MoV<sub>6</sub> (space group R-3) was studied in r²SCAN, where its 300 K resistivity of 8-nm-wide square nanowires from r2SCAN, corrected for spin-orbit interaction where applicable equals 38.5 uOhm cm, its Drude transport lifetime τ<sub>tr</sub> at T = 300 K equals 4.41 fs, its phonon-limited resistivity at 77 K from the Ziman formula (r2SCAN, including any spin-orbit correction) equals 3.91 uOhm cm, its intraband plasma energy at the r2SCAN level equals 5.89 eV, its phonon-limited TCR at 300 K (r2SCAN, including any SOC correction) equals 0.377 % per K and its ρ<sub>max</sub>/ρ<sub>min</sub> over directions (r2SCAN, SOC-corrected where applicable) equals 1.06.
Sc3Se2S2 (space group C2/m) was studied in r²SCAN, where its 300 K resistivity of 8-nm-wide square nanowires from r2SCAN, corrected for spin-orbit interaction where applicable equals 45.1 uOhm cm, its electron Drude lifetime τ<sub>D</sub> at T = 300 K from r2SCAN, with spin–orbit correction if any equals 15.2 fs, its phonon-limited resistivity at 77 K from the Ziman formula (r2SCAN, including any spin-orbit correction) equals 3.78 uOhm cm, its r²SCAN intraband plasma frequency with spin-orbit coupling correction, if any equals 3.13 eV, its phonon-limited TCR at 300 K (r2SCAN, including any SOC correction) equals 0.383 % per K and its ρ<sub>max</sub>/ρ<sub>min</sub> over directions (r2SCAN, SOC-corrected where applicable) equals 1.80.
AsTiZr (space group I4/mmm) was studied in r²SCAN, where its 300 K resistivity of 8-nm-wide square nanowires from r2SCAN, corrected for spin-orbit interaction where applicable equals 31.9 uOhm cm, its electron Drude lifetime τ<sub>D</sub> at T = 300 K from r2SCAN, with spin–orbit correction if any equals 19.0 fs, its phonon-limited resistivity at 77 K from the Ziman formula (r2SCAN, including any spin-orbit correction) equals 2.17 uOhm cm, its r²SCAN intraband plasma frequency with spin-orbit coupling correction, if any equals 3.56 eV, its phonon-limited (1/ρ)(dρ/dT) at T = 300 K equals 0.388 % per K and its ρ<sub>max</sub>/ρ<sub>min</sub> over directions (r2SCAN, SOC-corrected where applicable) equals 3.83.
CuRh<sub>2</sub>Zr (space group P4/mmm) was studied in r²SCAN, where its 300 K resistivity of 8-nm-wide square nanowires from r2SCAN, corrected for spin-orbit interaction where applicable equals 24.6 uOhm cm, its electron Drude lifetime τ<sub>D</sub> at T = 300 K from r2SCAN, with spin–orbit correction if any equals 13.1 fs, its phonon contribution to the electrical resistivity at 77 K (Ziman formula) equals 3.04 uOhm cm, its r²SCAN intraband plasma frequency with spin-orbit coupling correction, if any equals 4.41 eV, its phonon-limited TCR at 300 K (r2SCAN, including any SOC correction) equals 0.359 % per K and its ρ<sub>max</sub>/ρ<sub>min</sub> over directions (r2SCAN, SOC-corrected where applicable) equals 1.48.
B<sub>4</sub>Rh<sub>8</sub>Zn<sub>5</sub> (space group Cmmm) was studied in r²SCAN, where its 300 K resistivity of 8-nm-wide square nanowires from r2SCAN, corrected for spin-orbit interaction where applicable equals 19.0 uOhm cm, its Drude transport lifetime τ<sub>tr</sub> at T = 300 K equals 22.32 fs, its phonon-limited resistivity at 77 K from the Ziman formula (r2SCAN, including any spin-orbit correction) equals 2.09 uOhm cm, its intraband plasma energy at the r2SCAN level equals 3.95 eV, its phonon-limited TCR at 300 K (r2SCAN, including any SOC correction) equals 0.384 % per K and its ρ<sub>max</sub>/ρ<sub>min</sub> over directions (r2SCAN, SOC-corrected where applicable) equals 2.85.
Within r²SCAN, InMoTi<sub>2</sub> (space group P4/mmm) is found to have a 300 K resistivity of 8-nm-wide square nanowires from r2SCAN, corrected for spin-orbit interaction where applicable of 50.8 uOhm cm, a Drude transport lifetime τ<sub>tr</sub> at T = 300 K of 10.0 fs, a phonon-limited resistivity at 77 K from the Ziman formula (r2SCAN, including any spin-orbit correction) of 4.72 uOhm cm, an intraband plasma energy at the r2SCAN level of 3.72 eV, a phonon-limited TCR at 300 K (r2SCAN, including any SOC correction) of 0.372 % per K and a ρ<sub>max</sub>/ρ<sub>min</sub> over directions (r2SCAN, SOC-corrected where applicable) of 1.16.
Sc3TiN4 (space group Cmmm) was studied in r²SCAN, where its 300 K resistivity of 8-nm-wide square nanowires from r2SCAN, corrected for spin-orbit interaction where applicable equals 26.7 uOhm cm, its Drude transport lifetime τ<sub>tr</sub> at T = 300 K equals 14.94 fs, its phonon-limited resistivity at 77 K from the Ziman formula (r2SCAN, including any spin-orbit correction) equals 0.73 uOhm cm, its intraband plasma energy at the r2SCAN level equals 4.69 eV, its phonon-limited TCR at 300 K (r2SCAN, including any SOC correction) equals 0.494 % per K and its ρ<sub>max</sub>/ρ<sub>min</sub> over directions (r2SCAN, SOC-corrected where applicable) equals 1.18.
Within r²SCAN, MoNi<sub>2</sub>Rh (space group Pmm2) is found to have a 300 K resistivity of 8-nm-wide square nanowires from r2SCAN, corrected for spin-orbit interaction where applicable of 38.3 uOhm cm, an electron Drude lifetime τ<sub>D</sub> at T = 300 K from r2SCAN, with spin–orbit correction if any of 13.7 fs, a phonon-limited resistivity at 77 K from the Ziman formula (r2SCAN, including any spin-orbit correction) of 4.29 uOhm cm, a r²SCAN intraband plasma frequency with spin-orbit coupling correction, if any of 3.29 eV, a phonon-limited (1/ρ)(dρ/dT) at T = 300 K of 0.372 % per K and a ρ<sub>max</sub>/ρ<sub>min</sub> over directions (r2SCAN, SOC-corrected where applicable) of 1.50.
CN<sub>4</sub>Sc<sub>5</sub> (space group I4/m) was studied in r²SCAN, where its 300 K resistivity of 8-nm-wide square nanowires from r2SCAN, corrected for spin-orbit interaction where applicable equals 17.4 uOhm cm, its electron Drude lifetime τ<sub>D</sub> at T = 300 K from r2SCAN, with spin–orbit correction if any equals 25.3 fs, its phonon-limited resistivity at 77 K from the Ziman formula (r2SCAN, including any spin-orbit correction) equals 0.58 uOhm cm, its r²SCAN intraband plasma frequency with spin-orbit coupling correction, if any equals 3.36 eV, its phonon-limited TCR at 300 K (r2SCAN, including any SOC correction) equals 0.514 % per K and its ρ<sub>max</sub>/ρ<sub>min</sub> over directions (r2SCAN, SOC-corrected where applicable) equals 2.66.
Within r²SCAN, alpha-zirconium is found to have a 300 K resistivity of 8-nm-wide square nanowires from r2SCAN, corrected for spin-orbit interaction where applicable of 53.7 uOhm cm, an electron Drude lifetime τ<sub>D</sub> at T = 300 K from r2SCAN, with spin–orbit correction if any of 7.0 fs, a phonon-limited resistivity at 77 K from the Ziman formula (r2SCAN, including any spin-orbit correction) of 7.96 uOhm cm, a r²SCAN intraband plasma frequency with spin-orbit coupling correction, if any of 4.06 eV, a phonon-limited TCR at 300 K (r2SCAN, including any SOC correction) of 0.350 % per K and a ρ<sub>max</sub>/ρ<sub>min</sub> over crystal directions of 1.17.
Pd5AlP (space group P4/mmm) was studied in r²SCAN, where its 300 K resistivity of 8-nm-wide square nanowires from r2SCAN, corrected for spin-orbit interaction where applicable equals 44.5 uOhm cm, its electron Drude lifetime τ<sub>D</sub> at T = 300 K from r2SCAN, with spin–orbit correction if any equals 29.9 fs, its phonon-limited resistivity at 77 K from the Ziman formula (r2SCAN, including any spin-orbit correction) equals 2.62 uOhm cm, its r²SCAN intraband plasma frequency with spin-orbit coupling correction, if any equals 3.32 eV, its phonon-limited (1/ρ)(dρ/dT) at T = 300 K equals 0.361 % per K and its ρ<sub>max</sub>/ρ<sub>min</sub> over directions (r2SCAN, SOC-corrected where applicable) equals 1.60.
Within r²SCAN, CdGaLa (space group C2/m) is found to have a 300 K resistivity of 8-nm-wide square nanowires from r2SCAN, corrected for spin-orbit interaction where applicable of 102.5 uOhm cm, a Drude transport lifetime τ<sub>tr</sub> at T = 300 K of 9.1 fs, a phonon-limited resistivity at 77 K from the Ziman formula (r2SCAN, including any spin-orbit correction) of 17.83 uOhm cm, an intraband plasma energy at the r2SCAN level of 2.54 eV, a phonon-limited TCR at 300 K (r2SCAN, including any SOC correction) of 0.343 % per K and a ρ<sub>max</sub>/ρ<sub>min</sub> over directions (r2SCAN, SOC-corrected where applicable) of 1.93.
CuOZr<sub>3</sub> (space group Cmcm) was studied in r²SCAN, where its 300 K resistivity of 8-nm-wide square nanowires from r2SCAN, corrected for spin-orbit interaction where applicable equals 58.7 uOhm cm, its Drude transport lifetime τ<sub>tr</sub> at T = 300 K equals 5.69 fs, its phonon-limited resistivity at 77 K from the Ziman formula (r2SCAN, including any spin-orbit correction) equals 15.90 uOhm cm, its intraband plasma energy at the r2SCAN level equals 3.06 eV, its phonon-limited TCR at 300 K (r2SCAN, including any SOC correction) equals 0.359 % per K and its ρ<sub>max</sub>/ρ<sub>min</sub> over directions (r2SCAN, SOC-corrected where applicable) equals 3.60.
Within r²SCAN, GaN<sub>2</sub>Ti<sub>3</sub> (space group P6<sub>3</sub>/mmc) is found to have a 300 K resistivity of 8-nm-wide square nanowires from r2SCAN, corrected for spin-orbit interaction where applicable of 92.1 uOhm cm, a Drude transport lifetime τ<sub>tr</sub> at T = 300 K of 8.34 fs, a phonon-limited resistivity at 77 K from the Ziman formula (r2SCAN, including any spin-orbit correction) of 5.26 uOhm cm, an intraband plasma energy at the r2SCAN level of 2.77 eV, a phonon-limited TCR at 300 K (r2SCAN, including any SOC correction) of 0.463 % per K and a ρ<sub>max</sub>/ρ<sub>min</sub> over directions (r2SCAN, SOC-corrected where applicable) of 1.11.
AgBa (space group Pnma) was studied in r²SCAN, where its 300 K resistivity of 8-nm-wide square nanowires from r2SCAN, corrected for spin-orbit interaction where applicable equals 64.7 uOhm cm, its electron Drude lifetime τ<sub>D</sub> at T = 300 K from r2SCAN, with spin–orbit correction if any equals 14.2 fs, its phonon-limited resistivity at 77 K from the Ziman formula (r2SCAN, including any spin-orbit correction) equals 12.01 uOhm cm, its r²SCAN intraband plasma frequency with spin-orbit coupling correction, if any equals 2.58 eV, its phonon-limited TCR at 300 K (r2SCAN, including any SOC correction) equals 0.338 % per K and its ρ<sub>max</sub>/ρ<sub>min</sub> over crystal directions equals 1.46.
Within r²SCAN, Ca<sub>2</sub>GaZn<sub>7</sub> (space group P-4m2) is found to have a 300 K resistivity of 8-nm-wide square nanowires from r2SCAN, corrected for spin-orbit interaction where applicable of 22.7 uOhm cm, an electron Drude lifetime τ<sub>D</sub> at T = 300 K from r2SCAN, with spin–orbit correction if any of 7.4 fs, a phonon-limited resistivity at 77 K from the Ziman formula (r2SCAN, including any spin-orbit correction) of 3.08 uOhm cm, a r²SCAN intraband plasma frequency with spin-orbit coupling correction, if any of 6.48 eV, a phonon-limited TCR at 300 K (r2SCAN, including any SOC correction) of 0.349 % per K and a ρ<sub>max</sub>/ρ<sub>min</sub> over directions (r2SCAN, SOC-corrected where applicable) of 1.53.